NbSe8W3 (Imm2) was studied in GFN1-xTB (tight binding), where its B_0 equals 54 GPa.
CrHfN3Zr (I4mm) was studied in HSE06, where its calculated electronic band gap equals 0.00 eV.
Within PBE, AlGa2InO6 (R3) (under biaxial strain of -1.5% in the (0001) plane, other dimensions fixed) (remark: doubtful) is found to have a hole effective mass (harmonic mean over directions) of 1.477 mₑ.
S3SeSn4 (Cmmm) was studied in PBEsol, where its atomic volume equals 24.3 Å^3/atom.
AsLa2N (P3m1) was studied in LDA, where its calculated smallest direct gap equals 1.115 eV.
F6O4PbZr3 (Fm-3m) (P = 4 GPa) was studied in r2SCAN, where its calculated electronic band gap equals 3.23 eV.
AgCl2Na (R3m) was studied in PBEsol, where its lowest zone-center optical phonon frequency (negative if imaginary) equals 23.74 cm⁻¹, its ⟨ε_∞⟩ equals 2.957 and its mean long-wavelength refractive index equals 1.720.
Within PBE+D3(BJ), As3Ga8P5 (Pm) is found to have a formation energy of -0.35 eV per atom.
Ni4GeSi3 (Pm) (-1.6% biaxial strain in the (001) plane) was studied in PBE, where its d_max from Si to its first coordination shell equals 2.701 Å and its lattice strain Δd/d_0 of the (001) planes equals 1.725 %.
Within PET-MAD-S 1.6 (machine-learned potential), N2SZr2 (P63/mmc) (-3% [1-100] uniaxial strain) is found to have a strain-induced change in total energy of 6.416 meV/atom and an axial stress under uniaxial loading (tensile positive) of -4.634 GPa.
GeO6Si2 (C222) (under biaxial strain of -0.8% in the (001) plane) was studied in SevenNet-0 (machine-learned potential), where its strain-induced change in total energy equals 0.701 meV/atom and its ⟨σ_∥⟩ (tension positive) equals -0.944 GPa.
Within PBE, Rb2WCl6 (Fm-3m) is found to have a DOS near E_F (about ±0.2 eV) of 1.338 states/eV per atom, a G_H of 5.26 GPa, an isotropic Young's modulus in the Voigt–Reuss–Hill (VRH) scheme of 13.58 GPa, an elastic stiffness c11 of 15.98 GPa, an elastic stiffness c12 of 8.19 GPa and an elastic stiffness c44 of 6.43 GPa.
Within MACE-MPA-0 (machine-learned potential), RbAgCuBr4 (P42/mmc) is found to have a formation energy of -0.82 eV per atom.
Within r2SCAN, Cu (Fm-3m) is found to have a DOS near E_F (about ±0.2 eV) of 0.283 states/eV per atom, an average v_F of 11.52 10⁵ m/s, a G_H of 57.81 GPa, an isotropic Young's modulus in the Voigt–Reuss–Hill (VRH) scheme of 155.2 GPa, an elastic stiffness c11 of 201.9 GPa and an elastic stiffness c12 of 145.0 GPa. Measurements on it find a shear modulus of 46 GPa (fcc), a Young's modulus of 124 GPa (fcc), a C11 of 166.1 GPa (single crystal) and a C12 of 121 GPa (fcc, single crystal).
WMoSi4 (P4/mmm) was studied in PBEsol, where its product of resistivity and electron mean free path along the c direction equals 41.11 10⁻¹⁶ Ω m².
Zn2SSe (R-3m) was studied in PBEsol, where its atomic volume equals 17.1 Å^3/atom.